formula  system  theory  remark  electron injection barrier at the electrode from which the polarization points away [eV]  n-type SBH (polarization into the interface) [eV]  hole injection barrier at the electrode from which the polarization points away [eV]  p-type Schottky barrier with polarisation pointing towards the interface [eV]
shorted thin-film capacitor of wurtzite-structured Al0.67Sc0.33N(0001) with Ti-terminated TiN(111) as top and bottom electrodes  8 cation planes thick, ordered alloy with zigzag chains of the rarer cation, rock-salt TiN strained to fit the film, single domain, with Si in place of all the outermost cations at its top interface, polarized toward the top interface  LDA on r²SCAN+rVV10 geometries  the same calculation in HSE06 missed its lab check; the electrode is strained by up to 5.6%  0.46  1.55  2.31  1.23
Mo/o-HfO2/Mo stack in short circuit ((001)-oriented Pca2_1 film, (110)-oriented metal)  8 cation planes thick, bcc Mo strained to fit the film, abrupt single-domain model, polarization counted from cubic fluorite, with 1/2 O removed and 1/2 N added for each outermost cation at its top interface, polarized away from the top interface  PBEsol on r²SCAN+rVV10 geometries  the same calculation in HSE06 missed its lab check  1.81  2.06  2.59  2.33
shorted thin-film capacitor of wurtzite-structured Ga0.67Sc0.33N(0001) with Al-terminated NiAl(001) as top and bottom electrodes  8 cation layers thick, ordered alloy with zigzag minority-cation chains, CsCl-type NiAl strained to match the film, abrupt interfaces, single domain  RPBE on r²SCAN+rVV10 geometries  the same calculation in HSE06 missed its lab check  0.77  1.71  2.43  1.49
wurtzite AlN(0001) capacitor with short-circuited Ag(001) electrodes  8-cation-layer film, fcc Ag electrodes strained to the film's lattice, monodomain, sharp interfaces  PBEsol with a finer k-mesh on r²SCAN+rVV10 geometries  the same calculation in HSE06 missed its lab check; the electrode is strained by up to 7.0%; an electrode reconstructed  3.49  2.09  0.68  2.09
Ru/o-ZrO2/Ru stack in short circuit ((111)-oriented Pca2_1 film, (0001)-oriented metal)  6 cation planes thick, hcp Ru strained to fit the film, abrupt single-domain model, polarization counted from cubic fluorite, with 1/2 H added for each outermost cation at its top interface, polarized toward the top interface  PBEsol with a finer k-mesh on r²SCAN+rVV10 geometries  the same calculation in HSE06 missed its lab check  1.39  1.47  2.45  2.37
Rh(111)/Pca2_1-Hf0.5Zr0.5O2(111)/Rh(111) junction in short circuit  6 cation planes thick, ordered alloy, fcc Rh strained to fit the film, abrupt single-domain model, polarization counted from cubic fluorite, with 1/2 O added and 1/2 H added for each outermost cation at its top interface, polarized toward the top interface  PBEsol on r²SCAN+rVV10 geometries  the same calculation in HSE06 missed its lab check  1.86  2.24  2.16  1.78
short-circuited TiN(111)/Hf0.5Zr0.5O2(001)/TiN(111) capacitor with a polar Pca2_1 film and Ti-terminated electrodes  8 cation planes thick, ordered alloy, at +1% biaxial strain, rock-salt TiN strained to fit the film, abrupt single-domain model, polarization counted from cubic fluorite  PBEsol on r²SCAN+rVV10 geometries  the same calculation in HSE06 missed its lab check  0.67  0.62  3.38  3.43
shorted thin-film capacitor of wurtzite-structured Zn0.67Mg0.33O(0001) with Zr-terminated ZrN(111) as top and bottom electrodes  rock-salt ZrN contacts strained to fit a film 8 cation layers thick, ordered alloy with the less common cation in zigzag chains, single polarization domain  LDA on r²SCAN+rVV10 geometries  the same calculation in HSE06 missed its lab check; an interface reacted; carriers spilled into the film in r2SCAN+rVV10, so barriers and fields reflect a pinned band edge, not the interface  -0.31  -0.88  1.96  2.53